Computed values

Within LDA, ordered Ti3Te0.5Se0.5 (space group #200) (remark: doubtful: it includes the strain energy of another functional's geometry) is found to have a formation energy referenced to the Pm-3n phases of Ti3Te and Ti3Se of 17.30 meV per atom.